Simulation summary

We ran r2SCAN on PdPt2Al4 in C2/m and found that its density of states within about 0.2 eV of the Fermi energy is 0.337 states/eV per atom.